Calculated properties

When Ba2La2Cu2Se3S3 (Pm, #6) (under biaxial strain of +3% in the (001) plane) is calculated with PET-MAD-S 1.6+D3(BJ) (machine-learned potential), the atomic volume is 28.5 Å3/atom. When ordered Si0.5Sn0.5 (P-3m1, #164) (under uniaxial strain of +1% in the [11-20] direction) is calculated with DFT (LDA) (remark: doubtful: the gap is so narrow that the bands may be crossed or inverted), the computed minimum direct energy gap is 0.029 eV. We ran DFT-PBEsol on FeRhAu (P4/nmm) and found that its atomic volume is 14.1 Å3/atom. When KSrSb (P4/nmm) is calculated with PET-OMAD-S+D3(BJ) (machine-learned potential), the bulk modulus K is 18 GPa. When BaSrAg2Te2F2 (P4mm, #99) is calculated with mTASK, the computed E_g is 2.98 eV. We ran DFT-r2SCAN on Ba2PtCu (R3m, #160) (under biaxial strain of -0.75% in the (0001) plane) and found that its strain perpendicular to the (0001) plane is 0.357 %. We ran r²SCAN+rVV10 on Cu2CrBr6 (R3) (on the lattice of Cu2CrCl6) and found that its magnetic moment per atom is 0.44 μB/atom. When Mg2Hg2SSe3 (P3m1) is calculated with ωB97X, the computed E_g is 5.27 eV. When ordered Nb3In0.25Al0.75 (Pmmm, #47) (under uniaxial strain of +0.75% in the [010] direction) is calculated with DFT-r2SCAN, the E_strained − E_unstrained is 0.334 meV per atom and the σ (uniaxial, tension positive) is 1.356 GPa. We ran SCAN on Ge2SnO4 (C2/m, #12) and found that its computed E_g is 2.01 eV. We ran DFT-HSE06 on Pb2HfTiO6 (I4/mmm, #139) and found that its computed E_g is 3.58 eV. When PdNi6Sn4 (P3m1) is calculated with MACE-MPA-0 (machine-learned potential), the bulk modulus K is 132 GPa. When Cd2GeSiN4 (I-42m, #121) (under biaxial strain of -1.5% in the (001) plane) is calculated with mBJ, the direction-averaged hole mass m_h (harmonic mean) is 1.601 mₑ. When TiSn2PtS8 (Cm, #8) (under an applied pressure of 2 GPa) is calculated with DFT-HSE06, the computed E_g is 0.26 eV. We ran WC on TaRu3 (I4/mmm, #139) (fixed TaAl3 cell) and found that its N(E) within ~0.2 eV of E_F is 1.260 states/eV per atom and its mean magnitude of the group velocity on the Fermi surface is 3.610 10⁵ m/s. When NaAgO2 (Cmcm) is calculated with G0W0+BSE, the lowest direct exciton binding energy is 1.380 eV and the first bright exciton energy E_X is 2.689 eV. When ordered Sn2.5Si0.5C2 (Cm, #8) is calculated with DFT-PBEsol, the heat of formation is 0.64 eV/atom. We ran DFT-r2SCAN on CdCrRh4Ga2 (P4/mmm) and found that its polycrystalline shear modulus in the Voigt-Reuss-Hill approximation is 78.19 GPa, its E_Hill is 206.9 GPa, its largest atomic spin magnetic moment is 2.877 Bohr magnetons, its ν (Hill average) is 0.323, its polycrystalline longitudinal elastic wave velocity v_l is 5.349 km s⁻¹ and its shear sound speed (polycrystalline) is 2.736 km s⁻¹. When MnVSe3 (P2_1/m, #11) ((001) biaxial strain, ε_∥ = +2.25%, ε_⊥ = 0) is calculated with DFT (LDA), the N(E) within ~0.2 eV of E_F is 0.781 states/eV per atom and the largest atomic spin magnetic moment is 3.379 Bohr magnetons. We ran DFT-HSE06 on KBiSTe (R3m, #160) (R3m atomic arrangement with 50% mixed pairs) and found that its heat of formation is -0.71 eV/atom. When Sr2LiAuO4 (P4/mmm, #123) is calculated with DFT-PBEsol, the computed E_g is 1.33 eV. We ran DFT-PBEsol on Al2SSe2 (I41md) (at 1 GPa) and found that its direction-averaged hole mass m_h (harmonic mean) is 0.453 mₑ. We ran EV93 on GeSb4S7 (P-3m1, #164) ((0001) biaxial strain, ε_∥ = +1.5%, ε_⊥ = 0) and found that its conduction-band effective mass is 0.28 mₑ. When Fe3Pd3Co2 (Pmmm) is calculated with TPSS, the N(E) within ~0.2 eV of E_F is 0.755 states/eV per atom, the near-E_F spin polarization is -63.71 % and the largest atomic spin magnetic moment is 3.016 Bohr magnetons.